Simulation summary

r2SCAN+U gives Mg2MnTaO6 (magnesium manganese tantalum oxide) (No. 1) an elastic stiffness constant C45 of -3.2 GPa, an elastic stiffness constant C46 of -3.0 GPa and an elastic stiffness constant C56 of -2.8 GPa.
r2SCAN meta-GGA gives intermetallic VCo6Al5 (No. 65) an elastic stiffness constant C44 of 144 GPa, an elastic stiffness constant C55 of 147 GPa and an elastic stiffness constant C66 of 81.3 GPa.